Simulation summary

crystal & symmetry & method & result & experimental value \\
\hline
Cs2AgSbBr6 double perovskite & Fm-3m & r²SCAN+rVV10 & ρ 4.69 g cm⁻³; energy relative to competing phases -4 meV per atom; crystal binding energy relative to isolated atoms 2.88 eV atom⁻¹ & - \\
RbCs$_{4}$F$_{5}$ & No. 87 & r2SCAN & ρ 4.51 g cm⁻³; energy relative to competing phases 5 meV per atom; crystal binding energy relative to isolated atoms 3.64 eV atom⁻¹ & - \\
LaY & P-6m2 & PBE & ρ 5.39 g cm⁻³; energy relative to competing phases 46 meV per atom; crystal binding energy relative to isolated atoms 4.17 eV atom⁻¹; density of states at the Fermi level 1.97 per eV per atom & - \\
ZnScPO & No. 166 & r2SCAN & ρ 4.46 g cm⁻³; energy relative to competing phases 93 meV per atom; crystal binding energy relative to isolated atoms 4.84 eV atom⁻¹ & - \\
bismuth orthoborate & No. 62 & r2SCAN & ρ 7.15 g cm⁻³; energy relative to competing phases 40 meV per atom; crystal binding energy relative to isolated atoms 5.34 eV atom⁻¹ & - \\
calcium hexafluoroplatinate & No. 148 & r2SCAN & ρ 4.95 g cm⁻³; energy relative to competing phases -96 meV per atom; crystal binding energy relative to isolated atoms 4.22 eV atom⁻¹ & density = 4.86 g/cm³ (LiSbF6 type, powder) \\
CuBe2 & Fd-3m & PBE & ρ 5.02 g cm⁻³; energy relative to competing phases -33 meV per atom; crystal binding energy relative to isolated atoms 3.80 eV atom⁻¹; density of states at the Fermi level 0.15 per eV per atom & - \\
PtRhBa$_{2}$ & No. 164 & r2SCAN & ρ 7.86 g cm⁻³; crystal binding energy relative to isolated atoms 4.32 eV atom⁻¹; density of states at the Fermi level 0.396 per eV per atom & - \\